First-principles data

[r2SCAN meta-GGA] AlLiRbCsH6 (P3m1): hole mass (harmonic mean over directions) = 1.131 m_e, highest zone-centre vibration of the computed cell = 1489 cm⁻¹, energy of mixing from Rb2LiAlH6 and Cs2LiAlH6 in the P-3m1 structure = 3.872 meV/atom
[HSE06 hybrid DFT] Zn3Mg2Se4Te (R3m), -3.6% uniaxial deformation along [1-100], cell otherwise fixed: computed smallest direct gap = 1.423 eV, energy relative to the unstrained cell = 9.208 meV/atom, uniaxial stress, positive in tension = -3.248 GPa
[DFT (PBEsol)] Ga7P5As2 (R3m): bulk modulus = 80 GPa
[HSE06 hybrid DFT] Ag2BaAs4 (Fddd), constrained to the BaAg2P4 lattice: density of states within about 0.4 eV of the Fermi level = 0.047 states/eV per atom
[r2SCAN meta-GGA] ZnS (P3m1): lattice constant a = 3.808 Å, lattice constant c = 24.93 Å, density = 4.133 g/cm³, mean distance to the nearest neighbour = 2.334 Å [experiment: ZnS (phase not stated): density = 4.09 g/cm³ (298 K, CVD)]
[r2SCAN meta-GGA] SnCd3Se4 (I-42m), +2% uniaxial deformation along [100], cell otherwise fixed: energy relative to the unstrained cell = 2.091 meV/atom, uniaxial stress, positive in tension = 1.069 GPa
[rVV10] VHfS4 (P-6m2) (remark: without LO-TO splitting): highest zone-center phonon frequency = 373 cm⁻¹
[HSE06 hybrid DFT] Sn2ClF5 (I4mm): lowest optical phonon at the zone centre (negative if imaginary) = -37.71 cm⁻¹
[r2SCAN meta-GGA] BiY4AsO4 (Cmmm): formation energy = -2.95 eV per atom
[r2SCAN meta-GGA] ZnMnSi (I4/mmm): volume = 13.3 Å³ per atom
[MACE-MPA-0 (machine-learned potential)] BiCaAu (F-43m): lowest optical phonon at the zone centre (negative if imaginary) = 89.08 cm⁻¹
[TM] In2SbSe (P4/mmm): density of states within about 0.2 eV of the Fermi level = 0.311 states/eV per atom
[r2SCAN+D3(BJ)] TiHf2GeO8 (C222), constrained to the Hf2SnGeO8 lattice: computed band gap = 3.11 eV
[r2SCAN meta-GGA] In3BO3 (P63/m): formation energy = -1.48 eV per atom
[DFT-LDA] ZrCaP2O8 (P-3m1): mean electron effective mass = 0.67 electron masses
[HSE06 hybrid DFT] Ge2Sn3 (R3m), +4.5% biaxial strain in the (0001) plane: computed band gap = 0.00 eV
[DFT-LDA] NiPtTi2Ge2 (P-4m2): mean electron effective mass = 0.94 electron masses
[DFT (PBEsol)] OsCs2O2F4 (C2/m), uniaxial strain ∥ [001]: -2.4%: energy relative to the unstrained cell = 0.743 meV/atom, uniaxial stress, positive in tension = -0.547 GPa
[PET-OMat-S+D3(BJ) (machine-learned potential)] bismuthinite (Bi2S3) (Pnma), -1.6% uniaxial strain along [001]: lowest optical phonon at the zone centre (negative if imaginary) = 35.85 cm⁻¹
[SCAN] ordered PbGe0.5Sn0.5 (Pmm2) (remark: doubtful: it includes the strain energy of another functional's geometry): formation energy = 0.11 eV per atom
[DFT (PBEsol)] YZn2 (P6/mmm): bulk modulus = 76 GPa
[HSE06 hybrid DFT] ordered Mg0.5Zn0.5Se (Pna21): transverse speed of sound in a polycrystal = 2.275 km/s, elastic Debye temperature = 260.4 K
[SOGGA] chalcopyrite InCuS2: lowest optical phonon at the zone centre (negative if imaginary) = 69.78 cm⁻¹
[r2SCAN meta-GGA] Sc3Zn2Cd (P4/mmm), on the lattice of Sc3Zn2In: resistivity at 300 K = 28.2 μΩ cm